DFT-PBEsol run on TiTaCo8Cu2 in No. 160 finished: magnetization M = 0.51 μB per atom
PBE+U run on K3Co2Nb3O12 in No. 189 finished: magnetization M = 0.00 μB per atom
LDA (VWN) run on FePtPdNi in No. 47 finished: magnetization M = 1.15 μB per atom
AM05 run on Co2AlO4 spinel finished: magnetization M = 1.00 μB per atom
DFT-PBE run on Mn3GaN (manganese gallium nitride) in No. 221, +1.5% (001) biaxial strain, out-of-plane dimension fixed finished: magnetization M = 0.62 μB per atom
DFT-r2SCAN run on NiV2P2O10 in No. 14 finished: magnetization M = 0.27 μB per atom
DFT-PBEsol run on W2Ir3Co3 in Amm2 finished: magnetization M = 0.15 μB per atom
DFT-PBE run on YFe4Co2Sn6 in No. 71 finished: magnetization M = 0.00 μB per atom
PBE+U run on Ba6Y2Fe4O15 in C2 finished: magnetization M = 0.00 μB per atom
DFT-PBEsol run on MnCoAsCl in No. 156, external pressure of 4 GPa finished: magnetization M = 0.61 μB per atom
TPSS run on Co2NiIn in No. 139 finished: magnetization M = 0.79 μB per atom
PBE+U run on InMnO3 in No. 194, -0.8% isotropic strain within the (0001) plane (remark: not the ground state) finished: magnetization M = 0.80 μB per atom